PdCo2Si6 [P-3m1, No. 164] by r²SCAN => mean density of states in a window of roughly ±0.2 eV centred on EF 0.238 states/eV per atom
IrO2 [P4_2/mnm, No. 136], point defect V(O)^×, 24-atom host supercell by r²SCAN => mean density of states in a window of roughly ±0.4 eV centred on EF 0.465 states/eV per atom
Nb2TaMoS4Se4, sheet by r²SCAN (remark: doubtful: it includes the strain energy of another functional's geometry) => ΔEf -1.0 eV/atom
Ge3Si2C [P3m1, No. 156], point defect As(Ge) (next to 3 Ge and 1 Si), 1-in-12 replacement by PET-OMAD-S (machine-learned potential) => ΔE_sub 0.1 eV